Computed values

When the band of the bend of NH bonded to Mo and N (mixed with the rock of NH2 bonded to N; the higher in wavenumber of 2 such; one mode per cell) at the reacting site after the step N-MoF5* + N2H4 → N-MoF4(NHNH2)* + HF (earlier: MoF6 binds at N-H and loses F as HF; one surface proton had also moved) on β-Si3N4(0001) with surface densities of 6.0 nm⁻² for NH2 and 6.0 nm⁻² for NH (lateral cell size 1.5 nm²) is calculated with r2SCAN+rVV10 (remark: the product may have lower forms), the weight of the assigned motion in the band is 47 %.